Computed values

crystal & case & method & remark & result \\
\hline
(2×1)-reconstructed Si(100) carrying one Cl on every dimer atom & etch step (*Si)2SnCl2 + Cl(g) → (*Si)SnCl3 + *Si• (Cl• breaking the Sn-Si back bond, from the Sn side; once the site has reacted with 1 Cl2; Sn in place of the reacting Si atom), 1.18 nm² cell & r²SCAN+rVV10 & not checked against measurements; includes the strain of a crowded layer; without the halogen atom's spin-orbit coupling & E$_{ads}$ before reaction (negative = bound) -0.48 eV; E(product) − E(separated reactants) -1.82 eV \\
amorphous SiO$_2$ with a surface F coverage of 4.1 nm⁻² & etch step (*O)SiF3 + HCl(g) → *OH + SiClF3(g) (HCl breaking the last Si-O back bond; once the site has reacted with 2 HF), at the Si that starts bonded to F at 1.56, F at 1.57, F at 1.57 and O at 1.60 Å, whose 1.60 Å bond breaks, 1.45 nm² cell & HSE06-D3(BJ)//r²SCAN+rVV10 with a ωB97M-V cluster correction & not checked against measurements; one patch of a glass that a learned potential made; one site of one small amorphous model; the surface is metastable, as it has a lower form & adsorption energy E$_{ads}$ before reaction (negative = exothermic) -0.22 eV; overall reaction energy (isolated reactants to isolated products) 0.55 eV; reaction energy from separated reactants to adsorbed products 0.15 eV; desorption energy of the gas-phase product 0.40 eV \\